strained cells' stresses (r²SCAN) predicts that Rb2CuTaS4 [Fddd] (temperature: 300, bands: hse06, carriers: holes, doping: 19) has a longitudinal modulus, as AMSET was given it of 32 GPa.

strained cells' stresses (r²SCAN+rVV10) predicts that LuAgCd₂Se₄ (lutetium silver cadmium selenide) [P3m1, trigonal] (temperature: 300, bands: hse06, carriers: electrons, doping: 19) has a longitudinal modulus, as AMSET was given it of 77 GPa.

strained cells' stresses (r²SCAN) predicts that La₂AsH₃ [P3̄m1, trigonal] (temperature: 300, bands: hse06, carriers: holes, doping: 19) has a longitudinal modulus, as AMSET was given it of 131 GPa.

strained cells' stresses (r²SCAN+rVV10) predicts that Li₂Ca₂Se₃ (lithium calcium selenide) [R3̄m, rhombohedral] (temperature: 300, bands: hse06, carriers: holes, doping: 19) has a longitudinal modulus, as AMSET was given it of 92 GPa.

strained cells' stresses (r²SCAN+rVV10) predicts that LuAgCd2Te4 [I-42m] (temperature: 300, bands: hse06, carriers: electrons, doping: 19) has a longitudinal modulus, as AMSET was given it of 55 GPa.

strained cells' stresses (r²SCAN+rVV10) gives CdI2-type tin diselenide a longitudinal modulus, as AMSET was given it of 60 GPa.

strained cells' stresses (r²SCAN) predicts that Li₆BeO₄ (lithium beryllium oxide) [Fd3̄m, cubic] (temperature: 300, bands: hse06, carriers: holes, doping: 19) has a longitudinal modulus, as AMSET was given it of 180 GPa.

strained cells' stresses (r²SCAN) predicts that MgZn₅O₆ (magnesium zinc oxide) [Cm, monoclinic] (temperature: 300, bands: hse06, carriers: electrons, doping: 19) has a longitudinal modulus, as AMSET was given it of 202 GPa.

strained cells' stresses (r²SCAN+rVV10) predicts that TlScSe₂ (thallium scandium selenide) [R3̄m, rhombohedral] (temperature: 600, bands: hse06, carriers: electrons, doping: 19) has a longitudinal modulus, as AMSET was given it of 91 GPa.

strained cells' stresses (r²SCAN) gives CsCu₃O₂ (cesium copper oxide) [P3̄m1, trigonal] (temperature: 300, bands: hse06, carriers: holes, doping: 19) a longitudinal modulus, as AMSET was given it of 34 GPa.

strained cells' stresses (r²SCAN) gives zincblende indium phosphide (temperature: 300, bands: hse06, carriers: electrons, doping: 19) a longitudinal modulus, as AMSET was given it of 114 GPa.

strained cells' stresses (r²SCAN+rVV10) gives SnGeTe₂ [R3m, rhombohedral] (temperature: 600, bands: hse06, carriers: holes, doping: 19) a longitudinal modulus, as AMSET was given it of 68 GPa.

strained cells' stresses (r²SCAN+rVV10) gives LuCuCd2Se4 [P3m1] (temperature: 300, carriers: electrons, doping: 19) a longitudinal modulus, as AMSET was given it of 85 GPa.

strained cells' stresses (r²SCAN+D4) predicts that Bi₂S₃ (bismuth sulfide) [P3̄m1, trigonal] (temperature: 300, bands: hse06, carriers: electrons, doping: 19) has a longitudinal modulus, as AMSET was given it of 58 GPa.

strained cells' stresses (r²SCAN) gives SrAlGeH [P3m1, trigonal] (temperature: 300, bands: hse06, carriers: holes, doping: 19) a longitudinal modulus, as AMSET was given it of 112 GPa.

strained cells' stresses (r²SCAN) gives ZnBe₄Se₅ (zinc beryllium selenide) [I4̄m2, tetragonal] (temperature: 300, bands: hse06, carriers: holes, doping: 19) a longitudinal modulus, as AMSET was given it of 142 GPa.